Simulation summary

isolated neutral Cr–Tl diatomic system, lowest electronic state found, spin-unrestricted by scalar-relativistic r²SCAN → N$_α$ − N$_β$ at R = 0.3 Å 1, N$_α$ − N$_β$ at R = 0.35 Å 1, N$_α$ − N$_β$ at R = 0.4 Å 1, N$_α$ − N$_β$ at R = 0.45 Å 1, N$_α$ − N$_β$ at R = 0.5 Å 1, N$_α$ − N$_β$ at R = 0.6 Å 1
an isolated pair of neutral Cl and Ag atoms, lowest electronic state found, spin-unrestricted by scalar-relativistic LDA (remark: unlike r2SCAN's) → N$_α$ − N$_β$ at R = 0.4 Å 0.00
isolated neutral Kr–Hg diatomic system, lowest electronic state found, spin-unrestricted by scalar-relativistic r²SCAN → N$_α$ − N$_β$ at R = 0.9 Å 0.00, N$_α$ − N$_β$ at R = 1 Å 0.00, N$_α$ − N$_β$ at R = 1.1 Å 0.00, N$_α$ − N$_β$ at R = 1.2 Å 0.00, N$_α$ − N$_β$ at R = 1.3 Å 0.00, N$_α$ − N$_β$ at R = 1.4 Å 0.00
isolated neutral C–Sc diatomic system, lowest electronic state found, spin-unrestricted by scalar-relativistic r²SCAN → N$_α$ − N$_β$ at R = 0.9 Å 1, N$_α$ − N$_β$ at R = 1 Å 1, N$_α$ − N$_β$ at R = 1.1 Å 1, N$_α$ − N$_β$ at R = 1.2 Å 1, N$_α$ − N$_β$ at R = 1.3 Å 1, N$_α$ − N$_β$ at R = 1.4 Å 1
isolated neutral Tl–Bi diatomic system, lowest electronic state found, spin-unrestricted by scalar-relativistic CCSD(T) (remark: unlike r2SCAN's) → N$_α$ − N$_β$ at R = 2.2 Å 0.00
isolated neutral Mo–Hf diatomic system, lowest electronic state found, spin-unrestricted by scalar-relativistic r²SCAN → N$_α$ − N$_β$ at R = 0.8 Å 0.00, N$_α$ − N$_β$ at R = 0.9 Å 0.00, N$_α$ − N$_β$ at R = 1 Å 0.00, N$_α$ − N$_β$ at R = 1.1 Å 0.00, N$_α$ − N$_β$ at R = 1.2 Å 0.00, N$_α$ − N$_β$ at R = 1.3 Å 0.00
an isolated pair of neutral Sn and Ba atoms, lowest electronic state found, spin-unrestricted by scalar-relativistic r²SCAN (remark: spin-contaminated, so the true ground state's may differ) → N$_α$ − N$_β$ at R = 0.6 Å 0.00
an isolated pair of neutral Mn and Te atoms, lowest electronic state found, spin-unrestricted by scalar-relativistic MP2 (remark: unlike r2SCAN's) → N$_α$ − N$_β$ at R = 0.35 Å 3, N$_α$ − N$_β$ at R = 1 Å 1, N$_α$ − N$_β$ at R = 1.1 Å 1, N$_α$ − N$_β$ at R = 1.3 Å 1, N$_α$ − N$_β$ at R = 1.5 Å 1